Simulation summary

GLLB-SC run on ScBiO4 in Cmmm, at 6 GPa finished: hole effective mass mh* harmonically averaged over directions = 1.753 m_0
DFT (r2SCAN) run on Ce2Rh3Al in R-3m, on the lattice of La2Rh3Al (remark: doubtful) finished: G_Hill = 37.35 GPa, Hill-averaged Young's modulus = 97.34 GPa, stiffness matrix element C11 = 161.5 GPa, stiffness matrix element C12 = 29.57 GPa, stiffness matrix element C13 = 47.45 GPa, stiffness matrix element C33 = 171.9 GPa